When Mg2SeTe in I-42d (+1.5% biaxial strain in the (100) plane) is calculated with GW (G0W0 from r²SCAN), the theoretical smallest direct gap is 3.938 eV.
We ran DFT-r2SCAN on AlGa2N2P in No. 156 (-1% isotropic strain within the (11-20) plane) (remark: doubtful) and found that its electron-phonon coupling constant λ is 0.166 and its electrons' mean free path at 300 K is 39.26 nm.
When F7KLuY in No. 38 is calculated with DFT-PBEsol (remark: doubtful), the hole mass (harmonic mean over directions) is 5.873 m_e.
We ran AM05 on HgBiOSe in C2 (remark: doubtful: it includes the strain energy of another functional's geometry) and found that its formation energy is -0.61 eV/atom.
We ran DFT (LDA) on CaS2 in I4/mcm and found that its theoretical smallest direct gap is 1.742 eV.
When Ti4NbCo5 in P4/mmm (at 4.5 GPa) is calculated with DFT-r2SCAN, the lattice constant a is 2.979 Å, the lattice constant c is 14.93 Å, the density is 7.254 g/cm³, the mean distance to the nearest neighbour is 2.565 Å, the shortest distance from Co to its first shell of neighbours is 2.539 Å and the longest distance from Co to its first shell of neighbours is 2.979 Å.
When NbV3 in No. 123 is calculated with DFT-HSE06, the formation energy is 0.08 eV/atom.
We ran optB88-vdW on HfZrZnGa in F222 and found that its density of states within about 0.4 eV of the Fermi level is 0.681 states/eV per atom.
We ran DFT-PBEsol on HNTi in No. 216 (same cell size and shape as ZrNH) (remark: without LO-TO splitting) and found that its highest zone-center phonon is 830 cm-1.
When KLiNaTe4V in No. 82 is calculated with DFT-r2SCAN, the volume is 34.6 Å³/atom.
When Co3Ru3Ta2 in No. 69 is calculated with DFT-PBEsol, the bulk modulus is 287 GPa.
When Pd4AuSn in C2 is calculated with DFT-PBEsol, the bulk modulus is 180 GPa.
When AsBa2LuO6 in No. 225 is calculated with DFT-PBEsol, the static dielectric constant is 20.5.
When AgAlS2 in R-3m (+2% biaxial strain in the (0001) plane) is calculated with rev-vdW-DF2, the energy relative to the unstrained cell is 6.164 meV/atom and the mean in-plane stress, positive in tension is 2.516 GPa.
When Y3PdAg2 in P4/mmm (on the lattice of Sc3PdAg2) is calculated with DFT-PBEsol, the density of states within about 0.2 eV of the Fermi level is 0.759 states/eV per atom, the Drude plasma energy (mean over directions) is 5.655 eV, the Drude plasma energy (in the basal plane) is 5.885 eV, the Drude plasma energy (along c) is 5.163 eV, the resistivity times mean free path, ρλ (mean over directions) is 8.903 10⁻¹⁶ Ω m² and the resistivity times mean free path, ρλ (in the basal plane) is 8.360 10⁻¹⁶ Ω m².
When Ba2HfZrSi2O10 in P-1 is calculated with DFT-HSE06, the volume is 14.3 Å³/atom.